Simulation summary

With HSE06 ΔSCF on r2SCAN+rVV10 geometries, we obtain for an N atom (in C8H26HfN4; bonded to 2 C and Hf; one of 2 alike) of reacted Hf(NMe2)4 (turned into C8H26HfN4 (with H2 from the slab, on O)) on OH-terminated m-ZrO2(001) (7.5 bridging OH nm⁻²) (adsorption density 0.93 nm⁻²) (remark: its lab check passed, but had no case like this; other products may be lower) a N 1s binding energy (referenced to the vacuum level of the adsorbate-free surface, calibrated to one measured line) of 402.69 eV. Calculations on an O vacancy holding one H (charge 0; as H on metal; the missing O was bonded to 3 Ga; nearest metals Ga at 2.0 Å, Ga at 2.1 Å, Ga at 2.1 Å, Ga at 3.0 Å and Ga at 3.2 Å) in Ga2O3 in the amorphous phase with r2SCAN (remark: not checked against measurements; a learned potential made the glass; this form is never the stable one in HSE06) yield a standard deviation of the full EPR spectrum due to In, Ga and H hyperfine splittings of 140.8 mT, a standard deviation of the full EPR spectrum due to In, Ga and H hyperfine splittings excluding the largest-contributing nucleus of 4.5 mT and an effective fraction of the ~180-atom cell over which the spin is delocalised (participation ratio) of 0.023. With r2SCAN+rVV10, we obtain for the etch step (*Si)SnF3 → *SiF + SnF2(g) (SnF2 leaving; once the site has reacted with 2 F2; Sn in place of the reacting Si atom) on F/Si(100)-(2×1) with F-Si-Si-F dimers (1.18 nm² supercell) (remark: may include the relief of strain in an etched pit) a length of the newly formed Si–F bond in the product of 1.61 Å. Calculations on a layer of atomic F on the ferromagnetic Co(0001) surface (F areal density 10.5 atoms nm⁻²) with r2SCAN+rVV10 on rescaled rev-vdW-DF2 geometries (remark: the same calculation in rev-vdW-DF2 missed its lab check on pure metals; metastable, as a structure with another adatom moved lies lower) yield a layer adsorption energy per F atom, referenced to HF(g) minus ½ H2(g), exothermic negative of -0.71 eV. Calculations on the product complex (PC) for the ligand exchange GaH(C2H5)2(g) + AlH3(g) → GaH2(C2H5)(g) + AlH2(C2H5)(g) (2S+1 = 1) with ωB97M-V//ωB97X-D3(BJ) (remark: not checked against measurements) yield a ΔH(298 K) relative to separated reactants of -133.1 kJ/mol. With B2GP-PLYP-D3(BJ)//ωB97X-D3(BJ), we obtain for the gas-phase dissociative electron attachment e⁻ + Hf(OMe)4(thf) → Hf(OMe)4⁻ + THF (thf: tetrahydrofuran) (remark: not checked against measurements) a thermochemical reaction threshold ΔE(0 K) of 1.43 eV. With r2SCAN+rVV10//rev-vdW-DF2, we obtain for H2O adsorbed on the Ru(0001) surface with 2.5 preadsorbed acetylacetonate ligands per nm² (1.59 nm² cell, acac: acetylacetonate) (remark: the same calculation in rev-vdW-DF2 missed its lab check on clean surfaces; the clean surface's cell may differ in width) a change in E_ads with respect to the pristine surface (positive = less strongly bound) of -0.81 eV. With G0W0@ωB97X-D3(BJ)//ωB97X-D3(BJ), we obtain for gaseous AlH2(SiMe3) (name: dihydrido(trimethylsilyl)aluminium) (remark: not checked against measurements) an ionization energy of occupied level 8, counted from the highest, degenerate levels grouped of 14.4 eV, an ionization energy of occupied level 9, counted from the highest, degenerate levels grouped of 14.7 eV, an ionization energy of occupied level 10, counted from the highest, degenerate levels grouped of 15.8 eV, an ionization energy of occupied level 11, counted from the highest, degenerate levels grouped of 22.0 eV and an ionization energy of occupied level 12, counted from the highest, degenerate levels grouped of 22.9 eV. Calculations on gaseous InH2(OH) (name: dihydrido(hydroxo)indium) with binary-encounter-Bethe (BEB) theory on G0W0 levels//ωB97X-D3(BJ) (remark: not checked against measurements) yield an electron-impact TICS at 100 eV of 7.17 Å², an electron-impact TICS at 200 eV of 6.07 Å², an electron-impact TICS at 500 eV of 3.81 Å² and an electron-impact TICS at 1000 eV of 2.39 Å². With rev-vdW-DF2//r2SCAN+rVV10, we obtain for the reaction O-Ta(NtBu)(NEt2)2* + H2O → O-Ta(NtBu)(NEt2)(OH)* + HNEt2 (co-reactant's ligand exchange; following O-H* + Ta(NtBu)(NEt2)3 → O-Ta(NtBu)(NEt2)2* + HNEt2; the grafted Ta is bonded to one O and one OH of the surface) on hydroxyl-terminated hexagonal La2O3(0001) with a surface OH density of 10.0 nm⁻² (surface cell area 1.20 nm²) (remark: r2SCAN+rVV10 missed its lab check on barriers; the barrier may be largely the molecule's release from another site) a ΔE‡ (from the adsorbed state) of 0.28 eV, an E_TS relative to separated reactants of -0.48 eV, an activation energy of the reverse reaction starting from the adsorbed products of 0.31 eV and an overall energy barrier including desorption (largest rise from any state to a later one) of 0.40 eV. With DD-RSH-CAM, we obtain for Li replacing Si in α-silicon nitride (P31c) (Wyckoff position 6c, coordinated by 4 N at an average distance of 1.74 Å) (remark: this charge state isn't settled) a Li–N nearest-neighbour bond length for charge +1 of 1.91 Å and an off-center displacement of Li (charge state +1) of 1.23 Å. Calculations on SiH3SiH* dissociation into SiH3* + SiH* on the silicon-terminated (210) surface of HfSi (b < c < a setting) with harmonic transition-state theory on optB88-vdW//rev-vdW-DF2 (remark: the same calculation in rev-vdW-DF2 missed its lab check on barriers; an adsorbate has partly split) yield a lg(k_fwd/s⁻¹) at 200 °C of 5.4, a lg(k_fwd/s⁻¹) at 300 °C of 6.6 and a lg(k_fwd/s⁻¹) at 400 °C of 7.5.